Computed values

We ran PBEsol on r2SCAN geometries on Ni-site Nb in amorphous Ni55W45 (unweighted average over sites) (remark: not checked against measurements; a learned potential made the glass; only 2 sites gave a value; sites were chosen for an easy hop of the host's atom) and found that its binding energy to a neighbouring Ni vacancy (positive if they attract) is 0.17 eV.
When Li on Ni's site in amorphous Ni50Ta50 (mean over sites) is calculated with DFT-r2SCAN (remark: not checked against measurements; a learned potential made the glass; only 2 sites gave a value; sites were chosen for an easy hop of the host's atom), the binding energy to a neighbouring Ni vacancy (positive if they attract) is -0.25 eV.
When Ni-site Au in amorphous Ni55W45 (unweighted average over sites) is calculated with DFT-r2SCAN (remark: not checked against measurements; a learned potential made the glass; only 1 site gave a value; sites were chosen for an easy hop of the host's atom), the binding energy to a neighbouring Ni vacancy (positive if they attract) is -0.15 eV.